ZnMgO2 (P-4m2, tetragonal) / PBEsol+U / highest zone-centre vibration of the computed cell: 537.9 cm⁻¹ / energy of mixing from ZnO and MgO in the F-43m structure: -13.66 meV/atom
Sn2HgAg5 (Pm, monoclinic), lead substitutional on silver (Pb_Ag) (site 5 of 5), 20% Pb / LDA / density of states within about 0.4 eV of the Fermi level: 0.374 states/eV per atom
Ge2Si3C3Sn2 (Cm), neutral Li interstitial, 30-atom cell / PBEsol / largest shift of a host atom: 0.127 Å
MgLaAuAl (F-43m) / revPBE / computed band gap: 0.0 eV
CuAlTe2 (I-42d), (110) surface, 8.5 Å film / HSE06 / computed band gap: 1.6 eV; vs experimental value: bulk CuAlTe2 (chalcopyrite, I-42d): band gap = 2.06 eV (300 K)
SnRbCsBr6 (F-43m, cubic) / PBE / lattice constant a: 11.12 Å / density: 3.942 g/cm³ / mean distance to the nearest neighbour: 2.938 Å / mean distance from Br to its nearest neighbour: 2.653 Å
diamond cubic Si (Fd-3m), (111) surface, 12.6 Å film, hydrogen-capped / TPSS / ionization energy: 4.9 eV
cubic TiCaO3 / AM05+U / computed band gap: 2.2 eV; vs experimental value: TiCaO3 (Pnma): band gap = 3.6 eV (approximate)
CdRb2I3Cl (Immm, orthorhombic) / PBE / electron effective mass: 0.43 electron masses
Ge3Si2C (Imm2, orthorhombic), (100) surface plane, 9.1 Å film / revPBE / ionization energy: 4.7 eV
NiPdCo, (11-20) film, about 8 Å thick, with Pt for the outermost Pd / PBEsol / work function: 4.9 eV
moganite (SiO2) / SCAN / computed widest gap near the Fermi level: 6.358 eV / computed gap between filled and empty levels: 6.358 eV; vs experimental value: SiO2 (hexagonal, P3121): band gap = 8.9 eV (direct)
Co2FeMn (Imm2, orthorhombic), (010) surface plane, 8.0 Å film / PBEsol (remark: doubtful) / density of states within about 0.2 eV of the Fermi level: 0.967 states/eV per atom
fcc Co, (110) surface plane, 3.7 Å film / SevenNet-0 (machine-learned potential) / surface energy: 2.6 J/m²; vs experimental value: Co (Fm-3m): mean surface energy = 1.95 J/m² (solid-vapour, near melting point)
PbCa2O4 (Pbam, orthorhombic), (010) surface plane, 9.9 Å film / HSE06@PBE / computed smallest direct gap: 3.039 eV
YLaO3 (P2_1/m, monoclinic), (010) surface plane, 5.6 Å film / PBEsol / mean distance to the nearest neighbour: 2.191 Å / distance between the film's outermost nuclei: 4.161 Å / shortest distance between two atoms: 2.128 Å
Si4C3Ge (Amm2), neutral Ge interstitial, 48-atom cell / r2SCAN / largest shift of a host atom: 1.278 Å
TaHfC2 (R-3m, rhombohedral) / r2SCAN / volume: 12 Å³ per atom
RbPb2AsBr2 (P-6m2) / r2SCAN+rVV10 / computed band gap: 0.4 eV
CdHgSSe (P3m1), (11-20) surface, 4.2 Å film / LDA / electron affinity: 4.2 eV
Mn3Ge (Pm-3m, cubic), (111) surface plane, 10.4 Å film / revPBE / density of states within about 0.2 eV of the Fermi level: 1.152 states/eV per atom / spin polarisation near the Fermi level: 9.55 % / largest spin moment on one atom: 2.174 μB
TiNiSi2 (P4/mmm), Pd substituting for Ni, 12.5% Pd / LDA / density of states within about 0.4 eV of the Fermi level: 0.491 states/eV per atom
PbSiGe2 (R3m), neutral Pb vacancy, 28-atom cell, from the pure elements / LDA (remark: doubtful: it includes the strain energy of another functional's geometry) / formation energy: 0.5 eV
HfZr2N3 (Immm), (001) surface, 9.6 Å film / PBEsol / surface energy: 2.8 J/m²
Sn2STe (Cm), (010) surface, 4.3 Å film / HSE06 / electron affinity: 3.5 eV
rock-salt NbC (Fm-3m, cubic), (001) surface plane, 6.7 Å film / PBEsol / density of states within about 0.2 eV of the Fermi level: 0.406 states/eV per atom
WCs4SeO6 (P3, trigonal), neutral cesium vacancy defect (Vac_Cs) (site 4 of 4), 36-atom cell / LDA / largest shift of a host atom: 0.319 Å
GeSiO4 (Cmmm, orthorhombic), (010) surface plane, 15.3 Å film / PBE / computed band gap: 2.3 eV
Cu3Co (C2/c, monoclinic), (001) surface plane, 3.5 Å film / PBE (remark: doubtful: it includes the strain energy of another functional's geometry) / surface energy: 2.1 J/m²
ZnGaInO4 (R3m, rhombohedral), cadmium substitutional on gallium (Cd_Ga), 1 in 4 / r2SCAN (remark: doubtful: it includes the strain energy of another functional's geometry) / substitution energy: 4.1 eV
3R-MoSSe, sheet, 2 layers / PET-MAD-S 1.6+D3(BJ) (machine-learned potential) / cleavage energy: 0.5 J/m²
In4AsP3 (Cm) / GFN1-xTB (tight binding) / bulk modulus: 64 GPa